| Formula | Symmetry | Theory | Remark | Result |
|---|---|---|---|---|
| CrPt6In | P4/mmm | r2SCAN | - | density 17.9 g/cc |
| Mg$_{5}$Au | Cmmm | r2SCAN | - | plasma frequency 6.94 eV; Fermi-surface rms average of v$_{F}$ 11.2 ×10⁵ m/s; ρ·λ 11.8 ×10⁻¹⁶ Ω m²; ω$_{p}$,min 6.48 eV; ω$_{p}$,max 7.20 eV; product of resistivity and electron mean free path along the most favourable axis 11.0 ×10⁻¹⁶ Ω m² |
| AgMgNiF$_{6}$ | C2/c | r²SCAN+U | - | K$_{0}$ 81 GPa |
| Sr2CaRhO6 | Fm-3m | r2SCAN | - | avg. spin mag. moment per Rh (own + induced) 2.82 Bohr magnetons |
| Pd2OF2 | P1 | r2SCAN | - | effective hole mass for density of states calculations 6.5 m₀; N$_{v}$ at 300 K 4.2e+20 cm^-3; energy separation ΔE to the next valence band 0.23 eV |
| La$_{6}$FeBi$_{2}$ | Fm-3m | r²SCAN+rVV10 | - | shortest La–Fe bond length 2.60 Å; shortest La–Bi bond length 3.65 Å |
| moschelite (HgI) | I4/mmm | r²SCAN+rVV10 | - | average Bader volume of Hg 28.9 Å3; average Bader volume of I 41.4 Å3 |
| Ca$_{2}$ZnO$_{2}$Br$_{2}$ | I4/mmm | r²SCAN+rVV10 | - | mean atomic volume 18.4 Å3/atom |
| Ca$_{2}$Rh$_{3}$IrSn$_{4}$ | P-4m2 | r2SCAN | - | density of states at the Fermi level with spin-orbit coupling 0.50 per eV per atom |
| La$_{6}$SeS$_{5}$ | C2/m | r²SCAN+rVV10 | - | imaginary dielectric function ε$_{2}$ (interband only) at 3 eV 2.3; imaginary dielectric function ε$_{2}$ (interband only) at 5 eV 4.3 |
| V11Al | Immm | r2SCAN | - | average net Bader charge per V atom 0.04 e; average net Bader charge per Al atom -0.39 e |
| Y5In2O2 | Imma | r2SCAN | - | elastic tensor component C$_{11}$ 143 GPa; elastic tensor component C$_{12}$ 44.5 GPa; elastic tensor component C$_{13}$ 40.0 GPa; elastic tensor component C$_{22}$ 113 GPa; elastic tensor component C$_{23}$ 62.4 GPa; elastic tensor component C$_{33}$ 119 GPa |
| BaLaMn$_{2}$O$_{5}$ | P4/mmm | r²SCAN+U | - | wavelength of the dip in reflectivity 740 nm; reflectivity at the dip wavelength 6 % |
| Y$_{4}$SnGeTe$_{2}$ | I-4m2 | r²SCAN+rVV10 | metallic, and in good metals electrons carry most of the heat | Pugh's ratio B/G 1.57; longitudinal elastic wave velocity (v$_{l}$) 4.46 km/s; transverse speed of sound 2.62 km/s; average sound speed v$_{avg}$ 2.90 km/s; Debye temperature 283 K; minimum lattice thermal conductivity κ$_{min}$ 0.58 W/m-K |
| LaMgCuAg | F-43m | r2SCAN | - | D(E$_{F}$) 1.07 per eV per atom |
| Cs$_{2}$SeI$_{4}$ | I4/mmm | r²SCAN+rVV10 | - | rate of change of the band gap with pressure -113 meV/GPa; calculated band gap volume deformation potential 1.09 eV; calculated direct band gap deformation potential ∂E$_{g}$,dir/∂ln V 0.75 eV; modulus of hydrostatic compression 9.6 GPa |
| LaMnZr$_{2}$N$_{4}$ | Cmcm | r2SCAN | - | plasma frequency 2.12 eV; Fermi-surface rms average of v$_{F}$ 3.02 ×10⁵ m/s; ρ·λ 37.1 ×10⁻¹⁶ Ω m²; ω$_{p}$,min 1.46 eV; ω$_{p}$,max 3.00 eV; product of resistivity and electron mean free path along the most favourable axis 21.9 ×10⁻¹⁶ Ω m² |
| NaVIO$_{6}$ | P312 | r2SCAN | - | EFG V$_{zz}$ (O) 12.3 ×10²¹ V/m²; quadrupole asymmetry parameter for oxygen 0.31; size of the O NMR quadrupolar coupling C$_{Q}$ 7.59 MHz; highest NQR transition frequency for O 2.23 MHz |
| SmDyEr2N4 | P2/m | r2SCAN | - | b-axis hole mass m$_{h}$,b 0.46 m₀; effective hole mass 3° away from the [101] direction 0.48 m₀; effective hole mass 3° away from the [10−1] direction 0.52 m₀ |
| Pu$_{2}$Pt | Pnma | r2SCAN | - | plasma frequency 1.72 eV; Fermi-surface rms average of v$_{F}$ 1.53 ×10⁵ m/s; ρ·λ 34.1 ×10⁻¹⁶ Ω m²; ω$_{p}$,min 1.69 eV; ω$_{p}$,max 1.75 eV; product of resistivity and electron mean free path along the most favourable axis 32.9 ×10⁻¹⁶ Ω m² |
| Na$_{2}$YReN$_{4}$ | I2$_{1}$2$_{1}$2$_{1}$ | r2SCAN | - | mean atomic volume 14.4 Å3/atom |
| ZrRu$_{3}$Ga$_{2}$ | P4/mmm | r2SCAN | - | shortest Ru–Ga bond length 2.64 Å; shortest Zr–Ru bond length 2.75 Å |
| K$_{2}$TaCl$_{6}$ | I4/mmm | r²SCAN+rVV10 | - | shortest Ta–Cl bond length 2.36 Å; shortest K–Cl bond length 3.43 Å |
| Ba2Au2SbAs | P-6m2 | r²SCAN+rVV10 | - | elastic tensor component C$_{11}$ 123 GPa; elastic tensor component C$_{12}$ 52.3 GPa; elastic tensor component C$_{13}$ 28.1 GPa; elastic tensor component C$_{33}$ 73.4 GPa; elastic tensor component C$_{44}$ 28.8 GPa |
| C12H13BF2O4 | P-1 | r²SCAN+rVV10 shifted to the HSE06 gap | - | long-wavelength index of refraction 1.76; high-frequency dielectric constant ε$_{∞}$ 3.11; 589 nm refractive index 1.86; optical anisotropy Δn in the long-wavelength limit 0.559; birefringence at 589 nm 0.742; direct absorption onset at α = 1 μm⁻¹ 3.52 eV |
| NbMnGe | I4/mmm | r2SCAN | - | net magnetic moment μ 0.86 μ_B/atom |
| Pd$_{2}$In$_{2}$O$_{7}$ | Fd-3m | r2SCAN | - | Pugh's ratio B/G 2.03; longitudinal elastic wave velocity (v$_{l}$) 6.87 km/s; transverse speed of sound 3.75 km/s; average sound speed v$_{avg}$ 4.18 km/s; Debye temperature 556 K; minimum lattice thermal conductivity κ$_{min}$ 1.6 W/m-K |
| Zr$_{3}$Ru$_{2}$Pd | P4/mmm | r2SCAN | - | imaginary dielectric function ε$_{2}$ (interband only) at 3 eV 14; imaginary dielectric function ε$_{2}$ (interband only) at 5 eV 12 |
| MoAl | P4/nmm | r2SCAN | - | D(E$_{F}$) 0.43 per eV per atom |
| KTlIn$_{2}$I$_{8}$ | I-4m2 | r²SCAN+rVV10 | - | shortest In–I bond length 2.73 Å; shortest Tl–I bond length 3.51 Å; shortest K–I bond length 3.53 Å |
| Rb3AgSi4 | Pmmn | r²SCAN shifted to the HSE06 gap | - | n (E ∥ a, λ = 589 nm) 3.08; refractive index at 589 nm for light polarized along b 3.01; refractive index at 589 nm for light polarized along c 4.47 |
| Na3NpCl6 | R-3 | r²SCAN+U | - | magnitude of the spin contribution to the neptunium magnetic moment in the presence of SOC 3.59 Bohr magnetons; net spin moment with SOC 3.88 μB per formula unit |